First-principles data

| formula | case | theory | remark | mean effective coordination number of Be | mean bond length of Be [Å] | mean Bader charge of Be [e] | shortest distance from Be to O vacancy [Å] | mean change in the bond vectors far from the dopants [Å] |
|---|---|---|---|---|---|---|---|---|
| a free-standing (101) film of 6 cation layers cut from tetragonal (P42/nmc) Hf0.5Zr0.5O2 | indexed on a 3.6 × 3.6 × 5.2 Å cell, Hf and Zr in alternate planes, bare, doped with 1 Be for Hf and 1 O vacancy per 45 Å² cell, dopants in the second cation layer | r2SCAN+rVV10 | not checked against measurements; the doped film is only metastable | 4.0 | 1.685 | 1.74 | 3.73 | 0.04 |